rhombohedral Tl$_{2}$O(0001)/hexagonal BaAl$_{2}$O$_{4}$(0001) interface, fit 2 | r²SCAN+rVV10 | work of separation: 0.445 J/m² | shortest distance across: 2.92 Å | interface dipole: -0.334 eV
W(100) (Im-3m)/cubic Cs$_{2}$ZrCl$_{6}$(100) | r²SCAN+rVV10 with HSE06 band edges (remark: this method failed a lab check: a barrier's change between two metals on one substrate) | electron barrier: 0.760 eV | hole barrier: 4.16 eV
hexagonal MnAs(10-10)/tetragonal AlInP$_{2}$(001) [zincblende (100)] interface | r²SCAN+rVV10 (remark: this method failed a lab check: work of separation) | work of separation: 0.828 J/m²
tetragonal CdSiAs$_{2}$(101)/cubic GeTe(100) interface | r²SCAN+rVV10 with HSE06 band edges | valence offset (film less substrate): -0.776 eV | conduction offset (film less substrate): 0.397 eV
rhombohedral Ga$_{2}$O$_{3}$(0001)/trigonal BaMg$_{2}$Bi$_{2}$(0001) interface | r²SCAN+rVV10 with HSE06 band edges | valence offset (film less substrate): -4.22 eV | conduction offset (film less substrate): -0.157 eV
I4/mcm Hf2Si(101) on P63/mmc WSe2(0001) | r²SCAN+rVV10 (remark: this method failed a lab check: work of separation) | work of separation: 0.832 J/m²
IrNi/a-ZrO$_{2}$ interface | r2SCAN meta-GGA (remark: a learned potential made the glass) | work function of the parted electrode: 4.72 eV | unrelaxed work of separation: 2.14 J/m²
cubic YNiBi(110)/cubic Si(110) interface | r²SCAN+rVV10 with HSE06 band edges | valence offset (film less substrate): 0.367 eV | conduction offset (film less substrate): -0.529 eV
hexagonal Ti$_{3}$SiC$_{2}$(0001)/tetragonal MgGeAs$_{2}$(100) interface | r²SCAN+rVV10 (remark: this method failed a lab check: work of separation) | work of separation: 3.54 J/m²
Fm-3m Xe(111) on P-3m1 BaMg2Sb2(0001) | r²SCAN+rVV10 with HSE06 band edges | valence offset (film less substrate): -4.13 eV | conduction offset (film less substrate): 1.67 eV
Hf$_{2}$Y$_{2}$O$_{5}$Se$_{2}$ (#139) | r²SCAN+rVV10 | work of adhesion to Ag(111) by r2SCAN+rVV10: 0.61 J/m² | energy of the interface with Ag(111) by r2SCAN+rVV10: 0.98 J/m² | wetting ratio with Ag(111) by r2SCAN+rVV10: 0.26
ZrSc$_{8}$N$_{6}$ (#148) | r2SCAN meta-GGA | shear modulus: 78 GPa | Young's modulus: 197 GPa
P4/nmm BiOBr(001) on P4/nmm BiOCl(001) | r²SCAN+rVV10 | work of separation: 0.370 J/m² | shortest distance across: 3.65 Å | interface dipole: -0.0715 eV
cubic Al(100)/orthorhombic Cs$_{2}$S$_{3}$(110) interface | r²SCAN+rVV10 (remark: this method failed a lab check: work of separation) | work of separation: 0.572 J/m²
Si/Si0.3125Ge0.5625Sn0.125 on Si0.6875Ge0.3125(001) | HSE06+SOC | electron barrier from the first layer into the second: 0.368 eV | hole barrier from the first layer into the second: -0.822 eV | calculated first layer's gap: 0.918 eV | calculated second layer's gap: 0.464 eV
P63/m Nb3Te4(11-20) on P-31m InSiTe3(0001) | r²SCAN+rVV10 with HSE06 band edges (remark: this method failed a lab check: a barrier's change between two metals on one substrate) | electron barrier: 0.0831 eV | hole barrier: 0.790 eV
trigonal Co$_{2}$AlSi$_{2}$(01-11)/cubic Na$_{2}$S(111), fit 2 | r²SCAN+rVV10 with HSE06 band edges (remark: this method failed a lab check: a barrier's change between two metals on one substrate) | electron barrier: 1.52 eV | hole barrier: 2.06 eV
cubic PrH$_{2}$(111)/tetragonal InGaAs$_{2}$(112) [zincblende (110)] interface | r²SCAN+rVV10 | shortest distance across: 1.78 Å | interface dipole: -1.49 eV
F-43m TiCoSb(110) on F-43m BeS(110) | r²SCAN+rVV10 with HSE06 band edges | valence offset (film less substrate): 1.68 eV | conduction offset (film less substrate): -0.998 eV
Pbcn AlTaO4(001) on I-4 InPS4(100) | r²SCAN+rVV10 | work of separation: 0.252 J/m² | shortest distance across: 2.17 Å | interface dipole: -0.0319 eV
Pna21 CdP2(100) on P63/mmc MoS2(0001) | r²SCAN+rVV10 | work of separation: 0.364 J/m² | shortest distance across: 2.86 Å | interface dipole: -0.0735 eV
hexagonal Cd(10-11)/orthorhombic MgTi$_{2}$O$_{5}$(001) | r²SCAN+rVV10 with HSE06 band edges (remark: this method failed a lab check: a barrier's change between two metals on one substrate) | electron barrier: 0.953 eV | hole barrier: 3.50 eV
hexagonal Cr$_{2}$AlC(0001)/tetragonal ThOS(001) interface | r²SCAN+rVV10 (remark: this method failed a lab check: work of separation) | work of separation: 2.44 J/m²
AlP/GaP heterostructure, (001) orientation, at the in-plane lattice constant of AlP | HSE06+SOC | electron barrier from the first layer into the second: 0.533 eV | hole barrier from the first layer into the second: -0.634 eV | calculated first layer's gap: 2.25 eV | calculated second layer's gap: 2.15 eV; vs measured: the interface of AlP with GaP (zincblende): valence band offset 0.55 eV (GaP's edge is the higher)